Calculated properties

Formula  Space group  Case  Functional  Remark  Result
TiW$_{4}$Ru$_{5}$  P4/mmm  under biaxial strain of +1.6% in the (001) plane  DFT-LDA  -  N(E) within ~0.2 eV of E$_{F}$ 0.877 states/eV per atom
Na6ZnSn2  C2/m  -  GGA-PBEsol  -  N(E) within ~0.2 eV of E$_{F}$ 0.110 states/eV per atom
rock-salt ScN  -  -  AM05  -  N(E) within ~0.2 eV of E$_{F}$ 0.029 states/eV per atom
NbSnSe$_{2}$Te$_{2}$  P2/m  cell parameters taken from NbPtSe$_{2}$Te$_{2}$  r²SCAN+rVV10  -  N(E) within ~0.2 eV of E$_{F}$ 0.413 states/eV per atom
NaBa$_{3}$N  P6$_{3}$/mmc  -  optB88-vdW  doubtful  N(E) within ~0.2 eV of E$_{F}$ 0.658 states/eV per atom
TaMoSeTe$_{3}$  -  sheet  GGA-PBE  -  N(E) within ~0.2 eV of E$_{F}$ 0.633 states/eV per atom
Si$_{2}$CGe  P3m1  under biaxial strain of +3% in the (0001) plane  GGA-PBEsol  -  N(E) within ~0.2 eV of E$_{F}$ 0.123 states/eV per atom; energy difference ΔE with respect to the unstrained lattice 18.04 meV atom⁻¹; ⟨σ$_{∥}$⟩ (tension positive) 6.188 GPa
Hf$_{7}$V  P$\bar{6}$m2  -  GGA-PBE  doubtful: the average over energy may be far from the value at the Fermi level itself, and can even change the other way  N(E) within ~0.2 eV of E$_{F}$ 1.201 states/eV per atom
Ti2CuAl  Cmmm  +3.6% uniaxial strain along [100], other dimensions held  GGA-PBE  -  N(E) within ~0.2 eV of E$_{F}$ 1.133 states/eV per atom; Fermi-surface average of v$_{F}$ 2.753 10⁵ m/s; energy difference ΔE with respect to the unstrained lattice 9.508 meV atom⁻¹; longitudinal stress in uniaxial tension (+) or compression (−) 5.207 GPa
Ti6GaBSb  P-6  at 8 GPa  GGA-PBE  -  N(E) within ~0.2 eV of E$_{F}$ 0.641 states/eV per atom
YB$_{6}$  Pm$\bar{3}$m  -  DFT-LDA  -  N(E) within ~0.2 eV of E$_{F}$ 0.120 states/eV per atom
Ir$_{3}$Cu$_{5}$  Cmm2  -  GGA-PBE  -  N(E) within ~0.2 eV of E$_{F}$ 0.697 states/eV per atom
BaCu$_{2}$As$_{2}$  I4/mmm  pressurized to 20 GPa  GGA-PBE  -  N(E) within ~0.2 eV of E$_{F}$ 0.254 states/eV per atom
PtCu$_{2}$  P$\bar{3}$m1  cell parameters taken from AuCu$_{2}$  GGA-PBE  -  N(E) within ~0.2 eV of E$_{F}$ 0.396 states/eV per atom; Fermi-surface average of v$_{F}$ 7.635 10⁵ m/s
Zr$_{6}$AlSb  P$\bar{6}$m2  pressurized to 7.5 GPa  r2SCAN meta-GGA  -  N(E) within ~0.2 eV of E$_{F}$ 0.749 states/eV per atom
ZnGeSe$_{2}$  P4mm  cell parameters taken from SnGeSe$_{2}$  DFT-LDA  -  N(E) within ~0.2 eV of E$_{F}$ 0.228 states/eV per atom; Fermi-surface average of v$_{F}$ 5.643 10⁵ m/s
TiMoIr3Co3  P-4m2  ε_biax = +2% in the (001) plane, all other strains zero  GGA-PBE  -  N(E) within ~0.2 eV of E$_{F}$ 0.763 states/eV per atom; energy difference ΔE with respect to the unstrained lattice 18.80 meV atom⁻¹; ⟨σ$_{∥}$⟩ (tension positive) 11.14 GPa
rock-salt AgF  Fm$\bar{3}$m  +1% (110) biaxial strain, out-of-plane dimension fixed  GGA-PBEsol  doubtful  N(E) within ~0.2 eV of E$_{F}$ 0.211 states/eV per atom
PbGeAs$_{2}$  R3m  -  GGA-PBE  -  N(E) within ~0.2 eV of E$_{F}$ 0.156 states/eV per atom; Fermi-surface average of v$_{F}$ 3.441 10⁵ m/s
VN  P6$_{3}$/mmc  -  r2SCAN meta-GGA  -  N(E) within ~0.2 eV of E$_{F}$ 0.506 states/eV per atom; Fermi-surface average of v$_{F}$ 2.626 10⁵ m/s; relative energy (rocksalt phase = 0) -68.71 meV atom⁻¹
NbSn$_{3}$S$_{4}$Se$_{4}$  -  sheet  revPBE  -  N(E) within ~0.2 eV of E$_{F}$ 0.174 states/eV per atom
InSbPAs  Pmm2  -  WC  -  N(E) within ~0.2 eV of E$_{F}$ 0.300 states/eV per atom
TiNbC2  P4/mmm  +4.5% biaxial strain in the (001) plane  AM05  -  N(E) within ~0.2 eV of E$_{F}$ 0.350 states/eV per atom; Fermi-surface average of v$_{F}$ 6.115 10⁵ m/s
WTiO$_{4}$  Cmmm  pressurized to 2 GPa  GGA-PBEsol  -  N(E) within ~0.2 eV of E$_{F}$ 0.578 states/eV per atom